Calculated properties

WCuSi$_{2}$ in Cm, no. 8
functional: r2SCAN meta-GGA
ρ: 9.74 g/cc
E$_{hull}$ (compound itself excluded from the hull): 31 meV/atom
E$_{coh}$: 5.50 eV/atom
N(E$_{F}$): 0.16 per eV per atom